Computed values

Task: estimate the r2SCAN result for Mn solute atom at an Ru lattice site near the I2 SF on (0001) of Ru in P6$_{3}$/mmc (remark: not checked against measurements).
Answer: segregation energy (on the site nearest the fault plane, negative if bound) -0.275 eV